thermal ALD of Ir on Ir(111) from IrCp(CO)2, then N2H4, doses: 10 Pa for 2 s then 100 Pa for 10 s, with 5 s purges
functional: a mean-field microkinetic model on RPBE//rev-vdW-DF2 (worse than guessing on published processes)
remark: this model missed its lab check; the precursor already loosens a ligand as it lands; the model has no sink for the precursor's carbon, so any that stays limits growth; self-limited growth
net Ir growth per cycle (400 °C): 2.7 atoms/nm²